Calculated properties

formula & system & theory & remark & impurity segregation energy with respect to the substitutional position in bulk Mo (negative = attractive) [eV] \\
\hline
Cu at the Σ11 (113)[1-10] symmetric tilt grain boundary in bcc Mo & substituting for Mo 1.5 Å from the boundary plane, one solute atom per 0.99 nm² & r²SCAN & this method missed its lab check & -0.75 \\